Formula  Case  Method  Remark  Binding energy E$_b$ of the silicon 2p3/2 level with respect to the Fermi energy after calibration to one experimental line [eV]
bare Ru(0001)  Si atom (bonded to H and 3 C) of intact adsorbed SiHMe3, coverage 0.99 per nm²  PBEsol ΔSCF on r²SCAN+rVV10 geometries  its lab check passed, but had no case like this; at best metastable, as a reacted form is lower  100.02